Simulation summary

compound & symmetry & system & method & remark & result & observed \\
\hline
Ir3Co2Fe3 & R-3m & - & DFT-r2SCAN & - & magnetic moment 2.07 μB/atom & - \\
HgAl2GeAs4 & I-42m & - & r2SCAN+rVV10 & - & calculated VBM–CBM gap 0.96 eV & - \\
Al3GaAs4 & P-4m2 & - & DFT-r2SCAN & - & calculated VBM–CBM gap 1.79 eV & Ga0.25Al0.75As (alloy, F-43m): band gap = 2.0 eV (300 K, indirect, Schottky barrier photoresponse) \\
Al4Ga2Ru9Fe2Ta & P-1 & (-111)-oriented surface & DFT-r2SCAN & - & surface energy 2.80 J/m² & - \\
PtLa & Cmcm & (101)-oriented surface & DFT-r2SCAN & - & surface energy 0.91 J/m² & - \\
silicon monoarsenide (SiAs) & C2/m & non-spin-polarized & r2SCAN+rVV10 & - & shear modulus μ 19.2 GPa; elastic modulus 48.2 GPa & - \\
half-Heusler yttrium platinum antimonide & - & temperature: 300, bands: hse06, carriers: holes, doping: 19 & perturbation theory (r2SCAN) & - & ε_inf specified in the AMSET settings 17.9 & - \\
zinc carbodiimide (ZnCN2) & P42/mmc & - & r2SCAN+rVV10 & - & enthalpy of formation -0.12 eV per atom & - \\
TaTi4S5 & P-6m2 & - & r2SCAN with the coupling to phonons & - & electronic heat capacity coefficient γel (r2SCAN functional) 12.12 mJ/(mol K²) & - \\
SiC & P63 & - & DFT-r2SCAN & - & magnetic moment 0.00 μB/atom & - \\
BaLaScZrO6 & P21 & - & DFT-r2SCAN & - & volume per atom 14.1 Å3/atom & - \\
Sc2GeS5 & P-1 & (10-1)-oriented surface & DFT-r2SCAN & - & surface energy 0.57 J/m² & - \\
NiLaSi & I41md & (112)-oriented surface, non-spin-polarized & DFT-r2SCAN & - & surface energy 1.11 J/m² & - \\
CuAsTe2 & Pnma & - & r2SCAN+rVV10 & - & incompressibility 39 GPa & - \\
bismuth sesquioxide (Bi2O3) & Pbca & - & r2SCAN+rVV10 & - & magnetic moment 0.00 μB/atom & - \\
Ba9Bi4C6H6Te4I5F17 & P3 & - & r2SCAN with spin-orbit coupling & - & r²SCAN spin-splitting energy ΔE at the VBM 0.000 meV; coefficient of the k-linear term in the valence-band-edge spin splitting calculated with r2SCAN 0.00 eV Å; relative weight of the Rashba component in the r2SCAN valence-band-edge spin texture 0.00 %; r2SCAN spin splitting at the conduction band minimum 243 meV; r2SCAN k-linear spin-splitting coefficient at the CBM 2.38 eV Å & - \\
TiAcO3 & I4/mcm & - & DFT-r2SCAN & - & transparency bandwidth above the lowest plasmon energy 0.00 eV; energy width of the hyperbolic regime 0.64 eV; metric chroma (C*) 18; lightness L* 30; color coordinate a* 17; CIE 1976 colour parameter b* -5 & - \\
VTaC2 & R-3m & - & DFT-r2SCAN & - & incompressibility 291 GPa & - \\
olivine NiLiAsO4 & - & - & r2SCAN+U & - & enthalpy of formation -1.69 eV per atom & - \\
Ca2Y3N4 & R-3m & - & DFT-PBEsol & - & incompressibility 79 GPa & - \\
GaInAu2Te4 & I-4 & - & DFT-HSE06 & - & calculated Eg (direct) 1.61 eV & - \\
GeTe4 & I-42d & (111)-oriented surface & r2SCAN+rVV10 & may be polar & surface energy 0.36 J/m² & - \\
TaHfInO6 & P42nm & - & DFT-r2SCAN & - & mass density 8.49 g/cm^3; signed distance to the hull of all other phases (positive above) 42 meV/atom; cohesive energy 6.73 eV per atom & - \\
Nb3TiY2N8 & Cm & - & DFT-r2SCAN & - & calculated VBM–CBM gap 0.00 eV & - \\
Au5Gd3O12 & C2/c & - & DFT-r2SCAN & the magnetic order is undecided & magnetic moment 0.00 μB/atom & - \\
TiSc4O8 & Amm2 & - & DFT-r2SCAN & - & enthalpy of formation -3.73 eV per atom & - \\
AlMn3 & I4/mmm & - & DFT-r2SCAN & - & enthalpy of formation -0.19 eV per atom & - \\
Al4PtNi3 & P4/mmm & - & phonons alone in r2SCAN, at 300 K & - & electron mean free path λ at 300 K (r2SCAN) 12.0 nm & - \\
Li3SnGe2 & Cmcm & (010) surface & r2SCAN+rVV10 & - & surface energy 0.47 J/m² & - \\
AgGaTeS & Pna21 & - & DFT-r2SCAN & - & enthalpy of formation -0.45 eV per atom & - \\
Pd6MgCa2 & Fm-3m & - & DFT-r2SCAN & - & mass density 7.40 g/cm^3; signed distance to the hull of all other phases (positive above) 176 meV/atom; cohesive energy 3.88 eV per atom; DOS at the Fermi level 0.28 per eV per atom & - \\
Na2YS2 & P-3m1 & (0001) surface & DFT-r2SCAN & - & surface energy 0.26 J/m² & - \\